DFT results

- HfTi$_{2}$Ge in Cmcm, (001)-oriented surface: DFT-PBEsol E$_{vac}$ − E$_{F}$ 3.92 eV
- Hg3Mo2O9 in P21/m: DFT-HSE06 (remark: without LO-TO splitting) maximum zone-center phonon frequency (no LO-TO splitting) 1000 1/cm
- LiRuSb in P4/nmm: DFT-r2SCAN crystal density 6.70 g cm⁻³, energy relative to competing phases 28 meV per atom, cohesion energy 3.87 eV per atom, density of states at the Fermi energy 0.38 per eV per atom
- Ag$_{2}$SiSe$_{3}$ in Cmc2$_{1}$, Co-for-Si substitution: the study of a defect (r2SCAN+rVV10, against HSE06's band edges) defect formation energy (DFE) with E$_{F}$ at the center of the band gap, under defect-favoring growth conditions 0.58 eV
- Ga$_{2}$TeS$_{2}$ in I4$_{1}$md: HSE06+D3 atomic volume 24.4 A^3/atom
- Ti$_{6}$GaC in R-3, isolated Ni impurity: DFT-r2SCAN E$_{sol}$(Ni) -0.11 eV, heat of solution of nickel at its solubility limit 0.73 eV, Ni-induced volume change per dopant atom -3.4 Å^3
- Hf$_{3}$Ti$_{2}$Ge$_{3}$ in P6$_{3}$/mcm: DFT-r2SCAN E$_{form}$ of the lowest-energy stoichiometric antisite pair 0.51 eV
- BiInO$_{2}$ in Imma: r2SCAN+rVV10 atomic volume 18.4 A^3/atom
- NaLaS$_{2}$ (sodium lanthanum sulfide) in I4$_{1}$/amd: r2SCAN+rVV10 modulus of elasticity in shear 28 GPa, Young's modulus 71 GPa
- Mn$_{16}$SnSi$_{15}$O$_{48}$ in P1: r2SCAN+U heat of formation -2.65 eV per atom
- TiRuSi in Ima2, neutral vacant Ti site: DFT-r2SCAN total magnetic moment difference (cell with one vacancy minus perfect cell) 0.00 μB
- Ge$_{2}$VO$_{6}$ in C2/c: DFT-HSE06 calculated bandgap energy 2.81 eV